gas-phase reaction NbF4(NEtMe) → NbF4 + NEtMe
functional: a collision-limit estimate on ωB97M-V//PBE0-D3(BJ)
remark: not checked against measurements
log10 of the upper limit to the high-pressure-limit rate constant (s⁻¹) at 200 °C: -12.5
log10 of the upper limit to the high-pressure-limit rate constant (s⁻¹) at 300 °C: -6.9
log10 of the upper limit to the high-pressure-limit rate constant (s⁻¹) at 400 °C: -2.9

the reaction chain-C6* → 2 CCC* on Ru(10-15), chain-C6: a chain of bare carbon atoms
functional: harmonic transition-state theory on RPBE//rev-vdW-DF2
log10 of the forward rate coefficient in s⁻¹ at 200 °C: 2.7
log10 of the forward rate coefficient in s⁻¹ at 300 °C: 4.5
log10 of the forward rate coefficient in s⁻¹ at 400 °C: 5.8
base-10 logarithm of the per-site reverse rate constant in s⁻¹ at 300 °C and unit coverages: 3.0

gaseous NbH2⁺, quintet, rearranged, cation of: niobium dihydride
functional: ωB97X-D3(BJ)
shortest niobium–hydrogen distance: 2.042 angstrom
H–Nb–H valence angle: 22 °

gaseous MnCl, name: manganese monochloride
functional: ωB97M-V//ωB97X-D3(BJ)
Mn 4s character of the orbital vacated on vertical ionization: 71 %
Cl 3p character of the orbital vacated on vertical ionization: 14 %
portion of the vertically ionised orbital falling outside the shells occupied in the free atoms: 12 %
rms radius of the hole orbital for vertical ionization: 1.9 angstrom

O vacancy near the amorphous HfO2/amorphous Al2O3 interface, site with 1 Al and 3 Hf neighbors in amorphous HfO2, 0.5 Å away from interface 2
functional: HSE06
remark: one site in one model; a metastable level; not converged with the cell's size; this method missed its lab check
thermodynamic transition level ε(-1/-2) relative to the valence band maximum of amorphous HfO2: 3.85 eV
EC − Et (-1/-2, a-HfO2): 1.70 eV
thermodynamic transition level ε(-1/-2) relative to the valence band maximum of amorphous Al2O3: 3.61 eV
EC − Et (-1/-2, a-Al2O3): 1.83 eV

interstitial C inside the layer in free-standing monolayer 1T-PtSe2
functional: dielectric-dependent range-separated hybrid r2SCAN
remark: the same atoms are lower as another defect; such values missed their lab check
donor level (+1/0) above Ev: 0.82 eV
donor level (+1/0) below Ec: 1.65 eV
(+1/0) transition level referenced to vacuum: -5.62 eV
acceptor level (0/-1) above Ev: 1.79 eV
acceptor level (0/-1) below Ec: 0.69 eV
(0/-1) transition level referenced to vacuum: -4.65 eV

Ge, As_Ge-B_Ge pair, at the measured lattice, charge 0, atom: Ge with 3 Ge at 2.45 to 2.47 Å and 1 As at 2.52 Å, 2.5 Å from the defect
functional: r²SCAN
ground-state Bader charge of Ge: 0.10 e
Δq_Bader(Ge) relative to the pristine bulk: 0.10 e

anatase TiO2 with 1 Ba for Ti and 1 O vacancy in 12 formula units, lowest arrangement found, stress-free, space group P1, the ideal anatase cell's axes a ≤ b
functional: r2SCAN+rVV10
remark: this method missed its lab check; the anatase cell is partly reconstructed
soft phonon frequency for polarization along a: 231 cm^-1
polar soft-mode frequency ωSM along b: 42 cm^-1
soft TO mode frequency for E ∥ c: 256 cm^-1
soft-mode share of the a-axis lattice permittivity: 0.11
fractional soft-mode contribution to ε_ion along b: 0.17
ratio of the soft-mode dielectric strength to the ionic permittivity along c: 0.12